Simulation summary

methylated amorphous SiO2 (a model of SiOCH), with 2.8 Si-CH3 and 1.4 OH per nm², reaction [C3H8Si]H* + RuO4 → [C3H8Si]ORuO2(OH)* at a full inhibitor layer of (dimethylamino)trimethylsilane (bound by SiMe3(NMe2) + H* → SiC3H9* + C2H7N; 0.7 per nm²), 1.45 nm² cell
functional: optB88-vdW//r2SCAN+rVV10
remark: not checked against measurements; an unconfirmed saddle; one patch of a glass that a learned potential made; the slab may have a lower form
ΔETS (vs. separated reactants): 0.72 eV
surface reaction barrier starting from the adsorbed state: 1.42 eV

a-Si3N4 slab terminated by NH2 (4.3 nm⁻²) and NH (4.3 nm⁻²), reaction N-H* + WF6 → N-WF5* + HF at a full inhibitor layer of acetylacetone (enol) (bound by Hacac + NH2* → C5H7O2* + NH3; 3.4 per nm²), 1.16 nm² surface unit cell
functional: HSE06-D3(BJ)//r2SCAN+rVV10
remark: not checked against measurements; a structure isn't fully relaxed; from a constrained structure, not a true saddle; its edge-sharing tetrahedra may be unusually reactive; one patch of a glass that a learned potential made; the slab has a lower form
ΔETS (vs. separated reactants): 3.61 eV
surface reaction barrier starting from the adsorbed state: 3.95 eV
change in transition-state energy on inhibition, inhibited minus uninhibited, most favourable site on each surface: 4.25 eV

bare (110) face of molybdenum, reaction MoOF4 → MoOF3* + F* at a full inhibitor layer of butanethiol (bound by BuSH → C4H9S* + ½ H2; 5.9 per nm²), less one molecule per cell,, 1.54 nm² surface unit cell
functional: optB88-vdW//r2SCAN+rVV10
remark: not checked against measurements; the inhibitors move aside, over an unknown barrier; the top may be a constrained point on the way into the layer
ΔETS (vs. separated reactants): -1.00 eV

amorphous HfO2 surface bearing 6.7 OH groups per nm², reaction O-[C3H9Si]* + HfCpCl3 → O-Hf(C5H5)Cl2* + [C3H9Si]Cl (HfCpCl3 = trichloro(cyclopentadienyl)hafnium) at a full inhibitor layer of (dimethylamino)trimethylsilane (bound by SiMe3(NMe2) + H* → SiC3H9* + C2H7N; 2.5 per nm²), less one molecule per cell,, 1.19 nm² surface unit cell
functional: rev-vdW-DF2//r2SCAN+rVV10
remark: not checked against measurements; one patch of a glass that a learned potential made
ΔETS (vs. separated reactants): 1.08 eV
surface reaction barrier starting from the adsorbed state: 2.04 eV
reaction energy to the adsorbed products, relative to the separated reactants: -0.32 eV
overall energy change of reaction from isolated reactants to isolated products: -0.17 eV

clean (100)-oriented TiN surface, reaction [C2H3O2]* + Mo(C6H6)2 → [C2H3O2]Mo(C6H6)* + C6H6 at a full inhibitor layer of acetic acid (bound by AcOH → C2H3O2* + ½ H2; 5.6 per nm²), 1.78 nm² surface unit cell
functional: rev-vdW-DF2//r2SCAN+rVV10
remark: not checked against measurements; a structure isn't fully relaxed; from a constrained structure, not a true saddle
ΔETS (vs. separated reactants): 3.41 eV

bare (0001) face of ruthenium, reaction [I]* + Ru(EtCp)2 → EtCp* + [I]Ru(EtCp) (Ru(EtCp)2 = bis(ethylcyclopentadienyl)ruthenium) at a full inhibitor layer of iodoethane (bound by EtI → C2H4* + I* + ½ H2; 2.5 per nm²), 1.57 nm² surface unit cell
functional: rev-vdW-DF2//r2SCAN+rVV10
remark: not checked against measurements; from a constrained structure, not a true saddle
ΔETS (vs. separated reactants): 2.32 eV
surface reaction barrier starting from the adsorbed state: 3.12 eV

amorphous Al2O3 surface bearing 7.2 OH groups per nm², reaction [C2H5O]* + Ru(EtCp)2 → EtCp* + [C2H5O]Ru(EtCp) (Ru(EtCp)2 = bis(ethylcyclopentadienyl)ruthenium) at a full inhibitor layer of ethanol (bound by EtOH + OH* → C2H5O* + H2O; 5.4 per nm²), less one molecule per cell,, 1.11 nm² surface unit cell
functional: HSE06-D3(BJ)//r2SCAN+rVV10
remark: not checked against measurements; a higher saddle may lie on the way; from a constrained structure, not a true saddle; one patch of a glass that a learned potential made; the products lie above the transition state; the slab has a lower form
ΔETS (vs. separated reactants): 3.66 eV

bare W(110), reaction [CH2O]* + Ru(EtCp)2 → EtCp* + [CH2O]Ru(EtCp)* (Ru(EtCp)2 = bis(ethylcyclopentadienyl)ruthenium) at a full inhibitor layer of trimethoxy(propyl)silane (bound by Si(nPr)(OMe)3 → SiC5H13O2* + CH2O* + ½ H2; 2.0 per nm²), 1.48 nm² cell
functional: rev-vdW-DF2//r2SCAN+rVV10
remark: not checked against measurements; from a constrained structure, not a true saddle
ΔETS (vs. separated reactants): 4.90 eV
surface reaction barrier starting from the adsorbed state: 5.82 eV

amorphous Si4O5N2, reaction Si-N + NH3 → Si-NH2 + H-N of one molecule with one Si-N bond, at one 1.71 Å bond picked as typical, with the attacked Si bonded to 4 N, and the leaving N to 3 Si at angles of 113° and 129° to the bond
functional: rev-vdW-DF2 on r2SCAN+rVV10 geometries
remark: barely checked against measurements; a learned potential made the glass; other bonds change too; probably about 0.2 eV too low, to judge by coupled cluster on molecules; the attacked bond doesn't fully break
barrier height ΔE‡ relative to the infinitely separated molecule and glass: 2.17 eV